DFT results

Within rev-vdW-DF2, the sulfur atom adsorbed on the (10-10) surface of ruthenium (1.4 S/nm², most stable site) is found to have a maximum host-atom displacement of 0.05 Å and a host-lattice distortion energy E<sub>dist</sub> of 0.07 eV. atomic fluorine occupying a subsurface interstice of cobalt/silicon-terminated CoSi<sub>2</sub>(110) (F: 1.2 at./nm², strongest-binding site ≤ 2.15 Å deep) was studied in rev-vdW-DF2, where its maximum host-atom displacement equals 0.61 Å and its host-lattice distortion energy E<sub>dist</sub> equals 2.51 eV. Within rev-vdW-DF2, the transition state for diffusion of P into the Pd(111) surface (1.7 P atoms/nm², between its most stable site on the surface and that up to 2.15 Å deep) is found to have a maximum host-atom displacement of 1.69 Å and a host-lattice distortion energy E<sub>dist</sub> of 1.98 eV. Within rev-vdW-DF2, the transition state for diffusion of Cl into the Si-terminated hexagonal MoSi2(10-11) surface (1.4 × 10¹⁴ Cl atoms/cm², between the preferred adsorption site and the preferred site up to 2.15 Å below the surface) (remark: the saddle leads to a state with a displaced host atom) is found to have a maximum host-atom displacement of 1.00 Å and a host-lattice distortion energy E<sub>dist</sub> of 4.68 eV. Within rev-vdW-DF2, the transition state for P diffusion into Si-terminated Mo<sub>3</sub>Si(110) (1.5 × 10¹⁴ P atoms/cm², between the preferred adsorption site and the preferred site up to 2.15 Å below the surface) (remark: the saddle leads to a state with a displaced host atom) is found to have a maximum host-atom displacement of 1.28 Å and a host-lattice distortion energy E<sub>dist</sub> of 4.34 eV. Within rev-vdW-DF2, atomic F on the Si-terminated PtSi(011) surface (axes b < a < c, 1.3 F atoms/nm², most stable site) is found to have a maximum host-atom displacement of 0.11 Å and a host-lattice distortion energy E<sub>dist</sub> of 0.05 eV. the transition state for diffusion of O into the Al/Ir-terminated IrAl(110) surface (the most weakly bound atom of an adsorbed layer of 5.9 O atoms/nm² (3 per cell), with the others left on the surface, between its most stable site up to 2.15 Å deep and that 2.15 to 4.3 Å deep) was studied in rev-vdW-DF2 (remark: the saddle leads to a state with another adatom moved), where its maximum host-atom displacement induced by all O atoms in the cell equals 0.79 Å and its O-induced host strain energy (supercell total for all O atoms) equals 3.72 eV.